First-principles data

According to LAK on r²SCAN geometries, an O atom (bonded to 2 Ga and 1 Zn; 3.94 Å from the defect) at an O vacancy (charge 0; the missing O was bonded to 2 Ga and 1 Zn; nearest metals Ga at 1.5 Å, Ga at 1.7 Å, Zn at 2.2 Å, Ga at 3.2 Å and Ga at 3.3 Å) in a-GaZnO (Ga:Zn = 2:1) (remark: such values missed their lab check; a learned potential made the glass) has a C_Q(¹⁷O) of 4.64 MHz.
At the r²SCAN level, an O atom (bonded to 1 In, 1 Ga and 1 Zn; 1.74 Å from the defect) at interstitial H (charge -1; as a hydroxyl; nearest metals Ga at 2.4 Å, Zn at 2.5 Å, Zn at 2.6 Å, In at 2.7 Å and In at 2.8 Å) in InGaZnO4 (amorphous, quench rate = 3 K/ps) (remark: not checked against measurements; a learned potential made the glass; metals trap two of the electrons, and in HSE06 such forms are almost never as stable as charge +1; includes a lasting rearrangement of the glass; without the cell's charged background, about 0.2 eV higher per unit of positive charge; with the core hole its sign may differ) shows an initial-state O 1s core-level shift (CLS) from the mean O binding energy in the defect-free film of -0.13 eV and an initial-state O 1s core-level binding energy shift relative to the same atom in the defect-free structure of 0.23 eV.
At the r²SCAN level, sigma-5 (210)[001] symmetric tilt grain boundary in fcc Ir with Mn impurity (substitutional at the most open Ir site, one solute per 0.83 nm²) (remark: this method missed its lab check) shows a solute binding energy relative to a substitutional site in bulk Ir, negative if bound of -0.11 eV.
According to r²SCAN, N on O's site next to a vacancy of O in rutile GeO2 (P42/mnm) (charge -1) (remark: such values missed their lab check) has a Ge 2p EB(defective) − EB(pristine) in the initial-state picture for an atom 1.5 Å from the defect centre of -0.50 eV, an O 1s EB(defective) − EB(pristine) in the initial-state picture for an atom 2.2 Å from the defect centre of -0.46 eV, a Ge 2p EB(defective) − EB(pristine) in the initial-state picture for an atom 2.2 Å from the defect centre of -0.47 eV, a Ge 2p EB(defective) − EB(pristine) in the initial-state picture for an atom 2.4 Å from the defect centre of -0.69 eV, an O 1s EB(defective) − EB(pristine) in the initial-state picture for an atom 2.4 Å from the defect centre of -0.19 eV and an O 1s EB(defective) − EB(pristine) in the initial-state picture for an atom 2.5 Å from the defect centre of -0.47 eV.
According to RPBE//r²SCAN+rVV10, the reaction O-MoCl4* + H2O + H2O → O-MoCl3(OH)* + HCl + H2O (co-reactant's ligand exchange; following O-H* + MoCl5 → O-MoCl4* + HCl; the grafted Mo is bonded to one O of the surface) on α-cristobalite SiO2(101) with 4.9 single silanols per nm² (1.63 nm² cell) (remark: not checked against measurements) has a coadsorption energy of the two molecules prior to reaction (negative when bound) of -0.55 eV, a ΔE_rxn from the separated reactants to the separated products of 0.05 eV, an E(adsorbed products) − E(separated reactants), before desorption of 0.16 eV and an energy change on desorption of both gaseous reaction products of -0.11 eV.
According to LAK on r²SCAN geometries, a Ga atom (neighbours O at 1.84, 1.86, 1.86 and 1.86 Å; nearest metal Ga at 3.08 Å; 4.13 Å from the defect) at an O vacancy holding one H (charge 0; as H on metal; the missing O was bonded to 3 Ga; nearest metals Ga at 1.7 Å, Ga at 1.9 Å, Ga at 2.1 Å, Ga at 2.8 Å and Ga at 3.1 Å) in amorphous Ga2O3 (remark: a learned potential made the glass; this form is never the stable one in HSE06) has a s-like net spin within the atom's PAW radius of 0.011 electrons, an α minus β p-electron population in the atom's PAW sphere of 0.008 electrons and a d spin density integrated over the atom's PAW sphere of 0.001 electrons.
At the r²SCAN+rVV10 level, a 3-atom Ag cluster on Si(111), with one H on each top Si atom (lowest flat-lying form) (remark: the flat form isn't level) shows a d_min(Ag-Ag) in the cluster of 2.62 angstrom, a shortest interatomic distance to H in the surface of 1.78 angstrom, a Bader net charge on the supported cluster (positive = electron-deficient) of 0.17 e, a Hirshfeld-partitioned net spin moment on the supported cluster of 0.5 μ_B and an E_adh, frozen free-cluster reference (positive = bound) of 1.09 eV.
According to r²SCAN-D4//ωB97X-D3(BJ), the gas-phase dissociative ionization e⁻ + YH(OMe)2 → Y(OMe)2 + H⁺ + 2 e⁻ (remark: not checked against measurements) has a 0 K thermochemical threshold energy of 16.41 eV.
According to r²SCAN ΔSCF, a Ga atom (with a share of the trapped electrons; neighbours O at 1.89, 1.90 and 1.93 Å; nearest metal In at 2.60 Å; 2.55 Å from the defect) at interstitial H (charge -1; as a hydroxyl; nearest metals Ga at 2.5 Å, In at 2.5 Å, Ga at 2.6 Å, Ga at 3.0 Å and Ga at 3.0 Å) in amorphous phase of In-Ga-Zn-O with 2:3:1 cation stoichiometry (remark: not checked against measurements; a learned potential made the glass; it may ionize in a larger cell; metals trap two of the electrons, and in HSE06 such forms are almost never as stable as charge +1; without the cell's charged background, about 0.2 eV higher per unit of positive charge) has a core-electron binding energy shift ΔCEBE of Ga 2p from the Ga mean in the defect-free film of -0.74 eV.
According to PBEsol + transition-state theory with r²SCAN vibrations, V_PdV_Si in PdSi (Pnma, #62) (remark: the same calculation in r2SCAN missed its lab check on diffusion in compounds; a lower path may exist) has a log₁₀ of the defect's own diffusivity parallel to b (cm²/s, not multiplied by defect concentration) at 300 °C of -8.7.
According to r²SCAN, Sn on Si's site in beta-Si3N4 (P63/m) (charge 0, atom: Si with 4 N at 1.69 to 1.74 Å, 3.1 Å from the defect) has a net Bader charge on Si in the ground state of 3.09 e and a Bader charge difference Δq of Si (defective minus pristine crystal) of 0.01 e.
At the r²SCAN level, an O atom (bonded to 1 In and 3 Zn; 3.78 Å from the defect) at an O vacancy holding two H (charge +2; as one H on metal and a hydroxyl; the missing O was bonded to 1 In and 3 Zn; nearest metals Zn at 1.9 Å, Zn at 2.2 Å, In at 2.3 Å, Zn at 2.8 Å and Zn at 3.1 Å) in amorphous In-Zn oxide (In:Zn = 1:5) (remark: not checked against measurements; a learned potential made the glass; without the cell's charged background, about 0.2 eV higher per unit of positive charge; with the core hole its sign may differ) shows an initial-state O 1s core-level shift (CLS) from the mean O binding energy in the defect-free film of 0.44 eV and an initial-state O 1s core-level binding energy shift relative to the same atom in the defect-free structure of 0.08 eV.
At the CCSD(T)//ωB97X-D3(BJ) level, gaseous ClF4 (name: chlorine tetrafluoride) (remark: not checked against measurements) shows a vertical ionization potential of 12.46 eV, an adiabatic ionisation potential (AIP) of 11.00 eV, a vertical electron affinity of 3.94 eV, an AEA of 5.46 eV and a first VDE of the corresponding monoanion of 6.40 eV.
According to r²SCAN, a substrate-free layer, 1.05 nm thick, parallel to the (110) plane of RuAl (Pm-3m, #221) (5-layer slab at 300 K, current in the [1-10] direction) (remark: not checked against measurements; magnetic here, unlike the bulk, perhaps spuriously; functionals differ widely on its moments) has a width-normalised Sharvin conductance GSh/W of 12.5 G₀/nm, a ballistic conductance per unit cross-sectional area of 0.916 ×10¹⁵ S/m², a per-area ballistic conductance ratio (G/A)/(G/A)_bulk of 0.673, a conductivity relative to bulk at the same constant relaxation time of 0.527 and a relative contribution of the majority spin channel to the total ballistic conductance of 41 %.
According to RPBE//r²SCAN+rVV10, the reaction PH3(g) → PH2* + H* (dissociative adsorption) at the two atoms of one dimer (bare Si and bare Si) on clean 2×1 surface of pseudomorphic Si0.75Ge0.25(001) with the Si in-plane lattice parameter (in-plane strain −1.0%) (surface supercell of 2.36 nm²) (remark: r2SCAN+rVV10 missed its lab check on barriers; one random arrangement of the alloy) has an Ea (relative to the adsorbed state) of 0.81 eV, a relative energy of the transition state (zero = separated reactants) of 0.05 eV and a barrier for the reverse reaction of 1.72 eV.
At the HISS level, an O vacancy with 2 N in place of 2 O beside it near the interface of amorphous Al2O3 on amorphous InGaZnO4 (0.4 Å into the amorphous Al2O3 from interface 2) (remark: one site in one model; includes a wider rearrangement of the stack; an unsure charge correction; a lower structure may be missing; a nearby site is lower; a lower state of another sort isn't counted; not checked against measurements) shows a passivation energy E_pass with N2 and O2 molecules as atom reservoirs, negative for exothermic, at mid-gap EF of amorphous InGaZnO4 of 5.79 eV.